Simulation summary

compound  system  method  remark  result
reaction Ru(chd)(CO)3* → Ru(chd)(CO)2* + CO* on Al-terminated RuAl(100) precovered with 14.9 Al per nm²  1.61 nm² cell, chd: 1,3-cyclohexadiene  optB88-vdW//rev-vdW-DF2  the same calculation in rev-vdW-DF2 missed its lab check on clean surfaces' barriers; the surface itself rearranges; the saddle has no imaginary mode on a rigid slab; the layer is metastable  Ea from the adsorbed reactant 0.14 eV
reaction Mo(CH2CHCH2)Cp(CO)2* → Mo(CH2CCH2)Cp(CO)2* + H* on Mo(321) precovered with 6.6 CO per nm²  periodic surface cell of 1.67 square nanometres  rev-vdW-DF2  this method missed its lab check on clean surfaces' barriers; an adsorbate's ring lies on the surface, and has nearly left its metal; the barrier may be far too high, as the path may not begin at the reactant's lowest pose  Ea from the adsorbed reactant 0.74 eV
HCOOH* → HCO* + OH* on CH₃-precovered Ru(0001) (5.9 CH₃/nm²)  periodic surface cell of 1.02 square nanometres  rev-vdW-DF2  this method missed its lab check on clean surfaces' barriers  Ea from the adsorbed reactant 0.29 eV; transition-state destabilization relative to the clean surface, both energies referenced to the gas (positive = less stable) 0.16 eV
H atom transfer from adsorbed CH₃CCHCCH₃ to the Al-terminated NiAl(100) surface, leaving CH₃CCHCCH₂*  -  rev-vdW-DF2  this method missed its lab check  Ea from the adsorbed reactant 1.20 eV
IrF₆* dissociation to IrF₅* + F* on O/Ir(111) with 7.8 O atoms/nm²  periodic surface cell of 1.03 square nanometres  RPBE//rev-vdW-DF2  -  Ea from the adsorbed reactant 1.44 eV; transition-state energy relative to the gas-phase reactant 1.17 eV; transition-state destabilization relative to the clean surface, both energies referenced to the gas (positive = less stable) 1.91 eV
dissociation of adsorbed Si₃H₈ into adsorbed SiH₃SiHSiH₃ and H on the Si/Ti-terminated Ti₅Si₃(0001) surface  -  optB88-vdW//rev-vdW-DF2  the same calculation in rev-vdW-DF2 missed its lab check; the program warned about an electronic state; it probably has a faster way to split  Ea from the adsorbed reactant 0.26 eV; transition-state energy relative to the gas-phase reactant -2.27 eV
reaction Rh(MeCp)(chd)* → Rh(cyclo[CH2CHCHCHCHCH])(MeCp)* + H* on Rh(111) precovered with 10.2 H per nm²  1.57 nm² cell, chd: 1,3-cyclohexadiene  r2SCAN+rVV10//rev-vdW-DF2  the same calculation in rev-vdW-DF2 missed its lab check on clean surfaces' barriers; the slab's lower magnetic state isn't used  Ea from the adsorbed reactant 0.79 eV; transition-state destabilization relative to the clean surface, both energies referenced to the gas (positive = less stable) 0.14 eV
reaction Cu(hfac)(cod)* → Cu(CF3C(O)CC(CF3)O)(cod)* + H* on Al-terminated θ-CuAl2(001) precovered with 1.6 CH3CH(CH2)CH3 per nm²  1.83 nm² cell, cod: 1,5-cyclooctadiene, hfac: hexafluoroacetylacetonate  r2SCAN+rVV10//rev-vdW-DF2  the same calculation in rev-vdW-DF2 missed its lab check on clean surfaces' barriers; the surface itself rearranges; an adsorbed state may be short-lived; it may split as it lands; the layer has a lower arrangement that the search missed; the layer rearranges into a lower form than its reference  Ea from the adsorbed reactant 2.38 eV